Calculated properties

Cs2RhBr2F4 in I4/mmm by DFT-HSE06 -> calculated band gap 1.71 eV
C13H13BrCuN2O2 in No. 2 by DFT-HSE06 -> calculated band gap 2.35 eV
Cr6Ge6Ho in No. 38 by DFT-r2SCAN (remark: 4f levels left out) -> calculated band gap 0.00 eV
MoRu2 in P63/mmc by DFT-r2SCAN -> calculated band gap 0.00 eV